DFT results

CuInGeSe4 [I-4], substitutional Sb impurity at the Ge site / r2SCAN+rVV10 with HSE06 band edges / zero phonon line (hole capture at charge -1) 0.90 eV / relaxation energy (hole capture at charge -1) 0.30 eV / mean phonon energy (hole capture at charge -1) 12 meV / lower bound on the Huang Rhys factor (hole capture at charge -1) 25.2 / classical barrier to nonradiative capture (hole capture at charge -1) 0.31 eV / emission peak if radiative (hole capture at charge -1) 0.60 eV
BiPtTeO6 [P-31c], (10-13) surface, ending in O over Bi, PtO2 and O / DFT (r2SCAN) / work function 4.5 eV
niobium palladium selenide Nb2Pd3Se8 [Pbam], substitutional Ce impurity at the Pd site, 4g site at (0.14, 0.28, 0) / r2SCAN with HSE06 band edges (remark: further charges may be stable) / transition level above valence band (+2/+1) 0.23 eV / transition level below conduction band (+2/+1) 0.78 eV / transition level above valence band (+1/0) 0.83 eV / transition level below conduction band (+1/0) 0.17 eV
ordered W0.25Mo0.75 [R-3m], (02-21) surface, WMo3 termination above WMo3 / DFT (r2SCAN) / tensile surface stress averaged over directions 3.2 N/m
SrZr4(AsO4)6 [R-3], (10-14) surface, O termination above Zr2O2 / DFT (r2SCAN) / filled surface states above valence top 0.97 eV / empty surface states below conduction bottom 0.43 eV / tensile surface stress averaged over directions 0.3 N/m
B11 TiAu [P4/nmm], (001) surface, Au termination above Ti / DFT (r2SCAN) / surface energy 1.6 J/m2
In2Ti2O7 [C2/m], interstitial Ti / r2SCAN with HSE06 band edges / emission width at 300 K (hole capture at charge +3) 0.69 eV
BGO (BGO) / DFT (r2SCAN) / energy of formation -1.6 eV/atom
ordered Mg0.5Cd0.5Te [I-42d], neutral Mg vacancy defect, in the magnesium-rich limit / r2SCAN+rVV10 / change of net moment 0.0 μB
Sc0.5Lu1.5Si2O7 [C2/m], random-alloy phase / hybrid DFT (HSE06) / calculated band gap with spin-orbit coupling 6.51 eV / calculated gap bowing 0.07 eV / bowing with spin-orbit coupling 0.19 eV
monoclinic zirconium oxide, substitutional C impurity at the O site paired with a substitutional N impurity at the O site / hybrid DFT (HSE06) (remark: a level of C_O–N_O may be missing) / transition level above valence band (+1/-3) 3.63 eV / transition level below conduction band (+1/-3) 1.57 eV
CdGaPS [R3m], P vacancy defect / hybrid DFT (HSE06) (remark: further charges may be stable) / transition level above valence band (-1/-2) 1.99 eV / transition level below conduction band (-1/-2) 0.14 eV